Calculated properties

According to r2SCAN meta-GGA, P21/c HfO<sub>2</sub> (clamped to the polar phase's (111) plane at 0% biaxial strain, in its own lowest orientation) (remark: not checked against measurements; the monoclinic phase is strongly distorted) has a relative energy with respect to the ferroelectric Pca2_1 film of 24.4 meV per formula unit.